Computed values

Formula	Symmetry	Method	Remark	Result
monolayer WSSe (S side down) on NbC(100)	-	r²SCAN+rVV10	-	work per unit area to rigidly separate the interface 0.665 J/m²; equilibrium interlayer distance d_eq 2.98 Å; work function Φ of the contact 3.74 eV; sheet-induced vacuum level shift -0.191 eV
Cu(111) on TeO2(100) (paratellurite structure)	-	r²SCAN+rVV10	-	interlayer distance at the interface 2.06 Å
CaGeN2(001) (I-42d)/GaN(11-20) (P63mc)	-	r²SCAN+rVV10	-	ideal work of separation 3.30 J/m²; minimum interfacial distance 1.88 Å; interface dipole (ID) -2.35 eV
HfSe2(0001) (P-3m1)/ScAlN2(110) (Pmc21) [wurtzite (10-10)]	-	r²SCAN+rVV10	-	ideal work of separation 0.530 J/m²; minimum interfacial distance 2.96 Å; interface dipole (ID) 0.589 eV
Cu3SiTe4	I-42m	r²SCAN+rVV10	-	magnetization M 0.00 μB/atom
Pnma GeSe(100) on F-43m AlAs(110)	-	r²SCAN+rVV10	-	ideal work of separation 0.372 J/m²; minimum interfacial distance 2.64 Å; interface dipole (ID) -0.339 eV
W(110) (Im-3m)/GdTaO4(010) (P2/c)	-	r²SCAN+rVV10	this method failed a lab check: work of separation	ideal work of separation 1.43 J/m²
Pm-3m MgAu(110) on Pm-3m VIr3(110)	-	r²SCAN+rVV10	-	ideal work of separation 3.56 J/m²; minimum interfacial distance 2.65 Å; contact potential -0.597 eV
Cmcm ZrSi(111) on C2/c CaAl4O7(110)	-	r²SCAN+rVV10	-	minimum interfacial distance 2.09 Å; interface dipole (ID) 0.889 eV
HfSSe/PtSeTe heterobilayer	-	r²SCAN+rVV10 with HSE06 band edges	unreliable, as it has next to no gap; this method failed a lab check: barrier for holes	VBM of PtSeTe relative to HfSSe 1.24 eV
AlGaAs2(110)–Cd interface	-	r²SCAN with HSE06 band edges	this method failed a lab check: a barrier's change between two contacts on one III–V crystal; this method failed a lab check: a barrier's change between two nitrides or other such compounds on Si or Ge	Φ_Bn 1.22 eV; Φ_Bp 0.517 eV
W(100) (Im-3m)/CaSO4(010) (Cmcm)	-	r²SCAN+rVV10	-	minimum interfacial distance 2.16 Å; interface dipole (ID) 1.58 eV
MnIr(110) (P4/mmm)/Gd2BiO2(101) (I4/mmm)	-	r²SCAN+rVV10	-	ideal work of separation 1.93 J/m²; minimum interfacial distance 2.71 Å; contact potential 1.23 eV
Ta2N(10-10) (P-31m) contact to CaF2(110) (Fm-3m)	-	r²SCAN+rVV10 with HSE06 band edges	this method failed a lab check: a barrier's change between two metals on one substrate	Φ_Bn 2.71 eV; Φ_Bp 6.79 eV
GaSiO3	I41/a	hybrid DFT (HSE06)	-	calculated minimum direct band gap 4.41 eV; calculated SOC-corrected band gap 4.39 eV
I-42d AgAlSe2(101) on I-42d CuBSe2(101)	-	r²SCAN+rVV10 with HSE06 band edges	-	VBM of AgAlSe2 relative to CuBSe2 -0.665 eV; CBM of AgAlSe2 relative to CuBSe2 -0.697 eV